θ-alumina, oxygen-vacancy-assisted migration of oxygen-site chlorine, 1+ charge state by CCSD(T) embedded in RPA+ (remark: At the highest saddle the closed shell isn't the lowest electronic state; The program warned of gap_may_close; A doubles amplitude reaches 0.18, so one determinant may be a poor start; this method missed its lab check) → migration energy barrier in the [0 1 0] direction 4.74 eV
AgInTeSe (Cc), (11-1) surface, ending in Ag over Se and Ag, from the bulk band edges by HSE06 → E_vac − E_CBM 4.64 eV
β-Si3N4 (P63/m), P on Si's site next to P on Si's site by HSE06 (remark: some electrons of P_Si–P_Si(-4) may be the host's own; P_Si–P_Si(-4) may not be converged) → charge-state transition level (-2/-4) referenced to the VBM 5.40 eV, charge-state transition level (-2/-4) under the CBM 0.37 eV
Tb7FeI12 (R-3), neutral iron monovacancy (VFe), Fe-rich by r²SCAN+rVV10 → energy of formation 1.25 eV
Lu2Ti0.2Sn1.8O7 (Fd-3m), random alloy by r²SCAN → mean atomic volume 12.3 A^3/atom
2H-tungsten disulfide (P63/mmc), oxygen replacing sulfur adjacent to a sulfur monovacancy (OS–VS) by r²SCAN → minimum computed energy of the pair at 4.44 Å relative to the pair at its shortest separation (total charge 0) 0.13 eV, minimum computed energy of the pair at 4.74 Å relative to the pair at its shortest separation (total charge 0) 0.04 eV
TiNb3S6 (P6322) by r²SCAN → calculated Eg 0.00 eV
EuPdCd(210) slab (Pnma), outermost layer Pd, subsurface Eu by r²SCAN → surface energy 0.78 J m⁻²
PtSnSe (Pca21), selenium monovacancy (VSe), in the growth that favours it most by r²SCAN with HSE06 band edges (remark: further charges may be stable) → ΔEf(q = +2) with the Fermi energy at the VBM 1.35 eV, ΔEf(q = +1) with the Fermi energy at the VBM 1.82 eV, ΔEf(q = 0) with the Fermi energy at the VBM 2.18 eV
Ag2ScInO4 (P-3m1), indium on the scandium site (InSc), in equilibrium with the phases into which the crystal would decompose by r²SCAN with HSE06 band edges → ΔEf(q = 0) with the Fermi energy at the VBM 0.23 eV
beta-MoSi2 (P6222), (10-10) surface, ending in half a plane of Mo over 2 Si by r²SCAN → out-of-plane displacement of outer molybdenum atoms (positive away from the slab centre) -0.24 Å
Cd4Te3S (Pmn21), F on Te's site, site 2a at 0 0.16 0.62 by r²SCAN+rVV10 with HSE06 band edges → zero-phonon transition energy for hole capture by the q = -1 defect 0.92 eV, lattice relaxation energy for hole capture by the -1 charge state 0.45 eV, average vibrational quantum for hole capture by a center of charge -1 16 meV, Huang–Rhys factor (lower bound) for hole capture in the -1 charge state 28.6, crossing-point barrier for nonradiative multiphonon hole capture by the center in charge state -1 0.13 eV, peak emission energy Eem for hole capture at charge -1 (if radiative) 0.48 eV
ordered Mg0.5Zn0.5Se (Pmn21), magnesium on the zinc site (MgZn), in the growth that favours it most by r²SCAN+rVV10 with HSE06 band edges → formation energy for EF in the middle of the band gap -0.02 eV
Ba3Lu4O9 (R3), fluorine replacing oxygen (FO), site 9b at 0.0 0.54 0.58, in the growth that favours it most by r²SCAN with HSE06 band edges → formation energy for EF in the middle of the band gap -0.77 eV
α-quartz SiO2 (P3221), C on Si's site next to F on O's site by r²SCAN (remark: the host may rearrange around F_O(0)) → binding energy of the complex for C_Si[0] + F_O[0] ⇌ (C_Si–F_O)[0] (positive if bound) 2.55 eV
cubic yttrium oxide (Ia-3), nitrogen replacing oxygen adjacent to silicon replacing yttrium (NO–SiY) by PBE0 → binding energy of the complex for N_O[+3] + Si_Y[+1] ⇌ (N_O–Si_Y)[+4] (positive if bound) 1.73 eV, binding energy of the complex for N_O[+2] + Si_Y[+1] ⇌ (N_O–Si_Y)[+3] (positive if bound) 1.28 eV, binding energy of the complex for N_O[+1] + Si_Y[+1] ⇌ (N_O–Si_Y)[+2] (positive if bound) 1.39 eV, binding energy of the complex for N_O[0] + Si_Y[+1] ⇌ (N_O–Si_Y)[+1] (positive if bound) 0.84 eV, binding energy of the complex for N_O[-1] + Si_Y[+1] ⇌ (N_O–Si_Y)[0] (positive if bound) 0.95 eV, binding energy of the complex for N_O[-1] + Si_Y[-1] ⇌ (N_O–Si_Y)[-2] (positive if bound) 0.53 eV
K2Ni3S4(001) slab (Fddd), outermost layer K, subsurface 2 S by r²SCAN → surface energy 0.10 J m⁻²
AgCuIn2Se4(001) slab (I-4), outermost layer half a plane of Se, subsurface CuIn, from the bulk band edges by HSE06 → IP 5.17 eV
LaPtSn3(010) slab (Cmmm), outermost layer 2 Sn, subsurface Pt by r²SCAN → work function φ 4.98 eV
monoclinic K2AgAs3Se6 (P21/c), holmium-for-silver substitution, growth conditions most conducive to defect formation by r²SCAN+rVV10 with HSE06 band edges (remark: further charges may be stable) → ΔEf(q = +2) with the Fermi energy at the VBM 0.43 eV, ΔEf(q = +1) with the Fermi energy at the VBM 1.21 eV, ΔEf(q = 0) with the Fermi energy at the VBM 1.88 eV
RbCeTe2(10-14) slab (R-3m), outermost layer Te, subsurface RbCe by r²SCAN+rVV10 → surface energy 0.38 J m⁻²
magnesium tin nitride (Pna21), lithium replacing magnesium (LiMg) by r²SCAN with HSE06 band edges (remark: further charges may be stable) → FWHM at 300 K of the luminescence from electron capture by a centre of charge 0 0.44 eV
Cu2ZnSiTe2S2 (C2), nitrogen replacing tellurium (NTe), in the growth that favours it most by r²SCAN with HSE06 band edges → formation energy for EF in the middle of the band gap 2.73 eV
gallium arsenide, oxygen replacing arsenic adjacent to silicon replacing arsenic (OAs–SiAs) by HSE06 → binding energy of the complex for O_As[+1] + Si_As[-1] ⇌ (O_As–Si_As)[0] (positive if bound) 0.40 eV